Calculated properties

PET-OMAD-S (machine-learned potential) gives HgZnPb2Te4 (P2/m) (remark: without LO-TO splitting) a top optical phonon of 122 cm-1.

optB88-vdW gives CaGeTe2 (P4/mmm) a hole mass (harmonic mean over directions) of 0.133 m_e.

LC-ωPBE gives MnAl2TiO6 (R3) (+1% biaxial strain in the (0001) plane, other dimensions held) (remark: not the ground state) a largest spin moment on one atom of 4.335 μB.

r2SCAN+SOC gives Ti2Al3Ta2 (R-3m) an energy of formation of -0.11 eV/atom.

HSE06+D3 predicts that C7H9NO2Se (P1) (under uniaxial strain of +2.4% in the [001] direction) has a longest distance from N to its first shell of neighbours of 1.025 Å and a mean transverse strain of -0.536 %.

DFT (PBEsol) predicts that Zr6SiGe5 (C2) has a density of states within about 0.4 eV of the Fermi level of 0.361 states/eV per atom.

MACE-MPA-0+D3(BJ) (machine-learned potential) gives Au2AlGaO4 (R-3m) a lowest optical phonon at the zone centre (negative if imaginary) of 56.38 cm⁻¹.

DFT (r2SCAN) predicts that VTiN2 (R-3m) (ε_biax = -2.25% in the (0001) plane) has a density of states within about 0.2 eV of the Fermi level of 0.586 states/eV per atom, an energy relative to the unstrained cell of 17.29 meV/atom and a mean in-plane stress, positive in tension of -13.41 GPa.

DFT (r2SCAN) predicts that Al8Ga2P4Sb5As (C2) (ε_biax = -1% in the (001) plane) has a theoretical band gap of 1.06 eV.

HSE12 predicts that Al4Ge4Te3S (Pm) has a theoretical smallest direct gap of 1.536 eV.

rMS-RPBEl gives HfZn7 (Fm-3m) a volume of 15.8 Å³/atom.

DFT (PBEsol) predicts that Al3Ni2Fe (P4/mmm) has a reflectance at 589 nm of 50.07 %, a refractive index at 589 nm of 2.383, an extinction coefficient at 589 nm of 2.765, a refractive index at 193 nm of 2.017 and an extinction coefficient at 193 nm of 2.406.